According to ωB97X-D3(BJ), the gas-phase reaction Ru(C2H5)Cp(CO) + B(OH)(OSiH3)2 → RuH(OB(OSiH3)2)(C2H5)Cp(CO) (second reactant: a molecular model of boron's hydroxyl; surface modeled: silica) (remark: a species has a lower, rearranged form) has a ΔS<sub>rxn</sub> at 298 K and 1 bar of -185.0 J/(mol K) and a ΣZPE(products) − ΣZPE(reactants) of 0.7 kJ mol⁻¹. According to ωB97X-D3(BJ), the gas-phase ligand exchange Ni(CH2CHCH2)Cp + AlH3 → NiHCp + AlH2(CH2CHCH2) has a ΔS<sub>rxn</sub> at 298 K and 1 bar of 58.8 J/(mol K) and a ΣZPE(products) − ΣZPE(reactants) of -1.7 kJ mol⁻¹. According to ωB97X-D3(BJ), the gas-phase oxidative addition Rh(C2H4)(acac) + SiH2Cl2 → RhH(SiHCl2)(C2H4)(acac) (acac: acetylacetonate) (remark: the bond is only partly broken in the product) has a ΔS<sub>rxn</sub> at 298 K and 1 bar of -181.4 J/(mol K) and a ΣZPE(products) − ΣZPE(reactants) of 8.2 kJ mol⁻¹. According to ωB97X-D3(BJ), the gas-phase reaction SiCl3(CH2CH2CH3) + Si(NH2)3 → SiCl2(CH2CH2CH3) + SiCl(NH2)3 (second reactant: a molecular model of a K centre, which is a threefold Si with an unpaired electron; surface modeled: silicon nitride) has a ΔS<sub>rxn</sub> at 298 K and 1 bar of 3.8 J/(mol K) and a ΣZPE(products) − ΣZPE(reactants) of 2.9 kJ mol⁻¹. At the ωB97X-D3(BJ) level, the homogeneous gas reaction MoO<sub>2</sub>Br<sub>2</sub> + CH<sub>3</sub>OH → MoO(CH<sub>3</sub>O)(OH)Br<sub>2</sub> (addition route) shows a ΔS<sub>rxn</sub> at 298 K and 1 bar of -164.5 J/(mol K) and a ΣZPE(products) − ΣZPE(reactants) of 3.9 kJ mol⁻¹. According to ωB97X-D3(BJ), the gas-phase oxidative addition of SiH<sub>2</sub>Cl<sub>2</sub> to Ru(CO)<sub>4</sub> to form Ru(SiH<sub>2</sub>Cl)Cl(CO)<sub>4</sub> has a ΔS<sub>rxn</sub> at 298 K and 1 bar of -177.5 J/(mol K) and a ΣZPE(products) − ΣZPE(reactants) of 5.9 kJ mol⁻¹. According to ωB97X-D3(BJ), gas-phase protolytic ligand exchange between WCl5 and (CH3)2NNH2 forming W(CH3N(CH3)NH)Cl4 and HCl has a ΔS<sub>rxn</sub> at 298 K and 1 bar of -28.2 J/(mol K) and a ΣZPE(products) − ΣZPE(reactants) of -11.6 kJ mol⁻¹. According to ωB97X-D3(BJ), the gas-phase oxidative addition IrCl(CO)3 + HCl → IrHCl2(CO)3 (remark: the path may end in a higher isomer of the product) has a ΔS<sub>rxn</sub> at 298 K and 1 bar of -146.0 J/(mol K) and a ΣZPE(products) − ΣZPE(reactants) of 10.4 kJ mol⁻¹.